DFT results

Q: What does r2SCAN meta-GGA give for a neutral As interstitial in La2Pd4GeAs3 (P-4m2) (30-atom cell)?
A: The D(E) averaged from about 0.4 eV below to about 0.4 eV above E_F is 0.389 states/eV per atom.

Q: What does r2SCAN meta-GGA give for Sr replacing Ca (Sr(Ca)) in Ca2 Ga1 Ni3 Si4 (P4̄m2, #115) (1 out of 8)?
A: The lattice parameter along the a axis is 3.976 Å, the c is 9.907 Å, the ⟨d⟩ from the doped site to its 16 NNs is 3.137 Å and the atomic volume change ΔΩ/Ω_0 is 0.966 %.

Q: What does HSE06 hybrid DFT give for Sn replacing Hg (Sn(Hg)) in HgTe (mercuric telluride) (P3₂21, #154) (1 out of 12)?
A: The lattice parameter along the a axis is 4.606 Å, the c is 10.59 Å, the ⟨d⟩ from the doped site to its 2 NNs is 3.023 Å and the atomic volume change ΔΩ/Ω_0 is -0.518 %.

Q: What does GGA-PBEsol give for a film, in (0001) orientation, of Cr1 Cu3 Pd3 (approximately 11 Å thick, indexed in the ordered unit cell, with V on the outermost Cr sites)?
A: The work function Φ is 4.96 eV.

Q: What does PBEsol+SOC give for the (112̄0) surface plane of Au1 Cr1 Te2 (R3̄m, #166) (3.9 Å thick film)?
A: The calculated band-gap energy is 0.00 eV.

Q: What does r2SCAN meta-GGA give for a neutral Ni monovacancy (v(Ni)) (6-fold site) in Ni7 V6 (R3̄m, #166) (cell size N_atoms = 52) (remark: doubtful: the cells may be in different spin or electronic states, so their differences needn't come from the stated change)?
A: The DOS spin polarization near E_F is 11.24 % and the net spin magnetisation per cell is 16.35 μB.

Q: What does GGA-PBEsol give for a neutral Cl monovacancy (V(Cl)) in RbMnCl₃ (rubidium manganese trichloride) (Pm3̄m, #221) (40-site supercell, all Δμ = 0 relative to the elemental phases) (remark: doubtful: the run may have ended in a false, metastable or unconverged electronic or spin state)?
A: The defect formation energy is 3.76 eV.

Task: estimate the GGA-PBEsol result for ZrNb4VN6 (R3).
Answer: D(E) averaged from about 0.4 eV below to about 0.4 eV above E_F 0.330 states/eV per atom

Task: estimate the GGA-PBEsol result for Pt replacing Cu (Pt(Cu)) (next to 8 Cu and 4 Rh) in Cu5 Rh2 (P1̄, #2) (1 out of 20).
Answer: D(E) averaged from about 0.4 eV below to about 0.4 eV above E_F 1.006 states/eV per atom

Task: estimate the HSE06 hybrid DFT result for Fe3 La1 Ta2 (P4/mmm, #123).
Answer: D(E) averaged from about 0.2 eV below to about 0.2 eV above E_F 0.524 states/eV per atom

Q: What does HSE06 hybrid DFT give for Ge1 Mn3 Nb2 (P6₃/mmc, #194)?
A: The D(E) averaged from about 0.4 eV below to about 0.4 eV above E_F is 0.606 states/eV per atom, the DOS spin polarization near E_F is 12.98 % and the maximum spin magnetic moment on a single atom is 3.920 μB.

Q: What does GGA-PBEsol give for Bi3 Co1 Mn2 S6 (C2/m, #12)?
A: The mixing energy relative to MnBiS₂ and CoBiS₂ in the R3̄m structure is 21.35 meV atom⁻¹, the Poisson's ratio (Voigt–Reuss–Hill average) is 0.404, the isotropic aggregate V_P is 3.970 km/s, the speed of sound (shear waves, polycrystal) is 1.592 km/s and the Debye temperature Θ_D from the average sound velocity is 198.8 K.

Task: estimate the DFT-LDA result for the (001) surface plane of Ag5 Au6 Cu1 (Immm, #71) (18.2 Å thick film).
Answer: work function Φ 4.96 eV

Task: estimate the DFT-LDA result for the (010) surface plane of Mo1 V3 W3 (P1̄, #2) (12.6 Å thick film).
Answer: work function Φ 4.35 eV

Q: What does GGA-PBEsol give for a neutral Y-on-Hf antisite (Y(Hf)) in Hf1 Sb1 Y1 (P4/nmm, #129) (24-site supercell, all Δμ = 0 relative to the elemental phases)?
A: The defect formation energy is 0.07 eV.

Task: estimate the r2SCAN meta-GGA result for a neutral H interstitial in CsPd2F5 (C2/c) (32-atom cell).
Answer: D(E) averaged from about 0.4 eV below to about 0.4 eV above E_F 0.247 states/eV per atom